Calculated properties

| compound | case | method | remark | molecular ΔE_ads (negative for binding) [eV] |
|---|---|---|---|---|
| a-SiO2 (4.1 OH/nm²) | tetrakis(dimethylamido)titanium adsorbed on a full inhibitor layer of acetic acid (bound by AcOH + OH* → C2H3O2* + H2O; 3.4 per nm²), less one molecule per cell,, slab cell with a surface area of 1.45 nm² | ωB97M-V//r2SCAN+rVV10 | not checked against measurements; one patch of a glass that a learned potential made; the slab has a lower form | -0.88 |
| Ru (0001), bare | bis(2,4-dimethylpentadienyl)ruthenium adsorbed on a full inhibitor layer of butanethiol (bound by BuSH → C4H9S* + ½ H2; 5.7 per nm²), slab cell with a surface area of 1.57 nm² | optB88-vdW//r2SCAN+rVV10 | not checked against measurements | -0.73 |
| a-Si3N4 surface bearing 4.3 NH2 groups and 4.3 NH groups per nm² | tetrakis(dimethylamido)hafnium adsorbed on a full inhibitor layer of CF3COOH (bound by CF3COOH + NH2* → C2O2F3* + NH3; 3.4 per nm²), slab cell with a surface area of 1.16 nm² | HSE06-D3(BJ)//r2SCAN+rVV10 | not checked against measurements; one patch of a glass that a learned potential made; the slab has a lower form | -0.59 |
| bare W(110) | tetrakis(dimethylamido)hafnium adsorbed on a full inhibitor layer of benzotriazole (bound by benzotriazole → C6H5N3*; 2.0 per nm²), 1.48 nm² cell | r2SCAN+rVV10 | not checked against measurements | -1.12 |